Computed values

| Formula | System | Functional | Remark | IP (average of both sides) [eV] | E_vac − E_CBM averaged over both faces [eV] | Computed band gap Eg (counting any surface states) [eV] |
|---|---|---|---|---|---|---|
| substrate-free Hf0.5Zr0.5O2 film with a thickness of 8 cation layers, cut parallel to the (110) plane of the polar Pca21 crystal | polar axis along c, alternating Hf/Zr layers, 1 extra O per 37 Å² on each face, bound as peroxide | one-shot HSE06 on r2SCAN+rVV10 orbitals and geometries | not checked against measurements; the k-mesh can miss a band edge | 7.14 | 2.63 | 4.5 |